Simulation summary

[r2SCAN+Gutzwiller] Hf4CoN2 (Cmcm, #63): DFT+Gutzwiller mass renormalization = 1.04, γ per f.u. (Gutzwiller) = 7.4 mJ/(mol K²), Gutzwiller rms local moment √⟨m_z²⟩ at the most magnetic site = 1.29 Bohr magnetons